formula; symmetry; method; result
RbKS3; Cmc2_1; optB88-vdW; electron effective mass 0.59 electron masses
KNaTaNbO6; Pmmm; MACE-MPA-0 (machine-learned potential); bulk modulus 174 GPa